Calculated properties

compound & space group & functional & interband ε2 (3 eV) & interband ε2 (5 eV) \\
\hline
Ba1 Nb1 O8 V2 & P$\bar{3}$m1 & r2SCAN+U & 0.49 & 5.6 \\